Simulation summary

Cr1 Mg2 O8 S1 (space group Amm2) was studied in HSE03, where its calculated min. direct gap equals 3.523 eV.

Within MACE-MPA-0 (machine-learned potential), Ta2Nb4C3 (space group Cm) is found to have a Hill shear modulus of 98.52 GPa, a polycrystalline Young's modulus (Hill) of 261.2 GPa, a relative energy vs. the C2/m ordering with 50% heteroatomic pairs of -1.291 meV/atom, a Poisson's ratio from the Hill-averaged bulk and shear moduli of 0.326, a longitudinal sound speed in the polycrystalline material of 6.122 km/s and a transverse sound velocity v$_t$ of the polycrystalline aggregate of 3.113 km/s.

SnSi2O6 (space group C222) (+3% biaxial strain in the (001) plane) was studied in HSE06@PBE, where its calculated min. direct gap equals 5.148 eV.

Al6 Ta1 Ti1 (space group C2/m) was studied in PBE (remark: doubtful: it includes the strain energy of another functional's geometry), where its formation energy per atom equals -0.36 eV/atom.

Within PBEsol, AgTlS (space group Pnma) (remark: doubtful: the gap is so narrow that the bands may be inverted) is found to have a harmonic average of the effective mass of holes over crystal directions of 0.571 m₀.

Fe2CoNi (space group P4/mmm) (-0.5% uniaxial strain along [001]) was studied in LDA, where its V/N equals 10.6 Å³/atom.

orthorhombic TiNiSi (space group Pnma) was studied in r2SCAN, where its density of electronic states g(E) within roughly 0.4 eV on either side of the Fermi level equals 0.463 states/eV per atom.

Within r2SCAN, Si11 Sn1 (space group R3) (remark: without LO-TO splitting) is found to have a highest Γ-point phonon frequency of 508 cm⁻¹.

Within r2SCAN, Pd3 Pt2 Ru1 Si3 (space group Pm) is found to have a density of electronic states g(E) within roughly 0.2 eV on either side of the Fermi level of 0.386 states/eV per atom.

Within PBE, F6 Mn1 W1 (space group R-3) is found to have a density of electronic states g(E) within roughly 0.2 eV on either side of the Fermi level of 0.821 states/eV per atom, a spin polarisation near the Fermi level of -100 % and a highest spin magnetic moment among all atomic sites of 4.152 Bohr magnetons.

Within GW (G0W0@PBE), H1 Li1 O1 (space group P4/nmm) is found to have a calculated min. direct gap of 7.464 eV.

ordered Sn$_{0.5}$Ge$_{0.5}$O$_2$ (space group Cmmm) (-1.5% strain applied along the [001] axis) was studied in PBEsol, where its d$_{max}$ from Sn to its first coordination shell equals 2.084 Å and its strain averaged over the two transverse directions equals 0.528 %.

B2 V1 Y2 (space group P4$_2$/mnm) was studied in PBE, where its formation energy per atom equals -0.06 eV/atom.

Within PBEsol, ZnGeN2 (space group P3m1) is found to have a ΔE (vs. Pna21 phase) of 192.8 meV/atom.

Within MACE-MPA-0 (machine-learned potential), Mg1 Sb4 Si2 Zn1 (space group I-4) is found to have a formation energy per atom of 0.01 eV/atom.

Within RPBE, Cl12 Cs4 Hf1 Ti1 (space group R-3m) (pressure: 8 GPa) is found to have a calculated min. direct gap of 2.358 eV.